Calculated properties

- GaZnCuSrS<sub>4</sub> (P3<sub>1</sub>, trigonal), P at the S position (P<sub>S</sub>): r2SCAN, against HSE06's band edges min(E<sub>T</sub> − E<sub>V</sub>, E<sub>C</sub> − E<sub>T</sub>) for the deepest defect level 1.04 eV, acceptor CTL w.r.t. VBM 1.04 eV, defect capture barrier E<sub>b</sub> (classical) 2.02 eV, photon energy at the acceptor emission maximum 1.46 eV